DFT results

- Ca3H2I4 (I4/mmm), (100) surface, 8.9 Å film: MACE-MPA-0+D3(BJ) (machine-learned potential) surface energy σ 0.26 J/m^2
- Li2Sb2SeS3 (Pm): r2SCAN meta-GGA formation enthalpy -0.74 eV/atom
- In3GaSe2S2 (R3m), neutral S-on-Ga antisite, under +2.4% of biaxial strain in the (0001) plane (on the ordered crystal's own axes), 32-atom cell, from the pure elements: PET-OMat-S+D3(BJ) (machine-learned potential) E_form 1.40 eV
- GeGa2Te4 (R3m), freestanding sheet, 2-layer slab: rev-vdW-DF2 (remark: doubtful) workfunction 5.02 eV
- MgZnSSe(11-20) slab (P3m1), 4.1-Å-thick slab: RPBE IP 6.23 eV
- GST-124, neutral vacancy on the Sb sublattice (site 2 of 2) in a sheet, 28 atoms/cell: GGA-PBE (remark: doubtful) workfunction 5.16 eV
- Sb2SeTe2 (R3m), freestanding sheet, 2-layer slab: DFT-LDA (remark: doubtful) electron affinity χ 5.21 eV
- AgCuAl2(010) slab (Cm), 8.9-Å-thick slab: GGA-PBE surface energy σ 0.87 J/m^2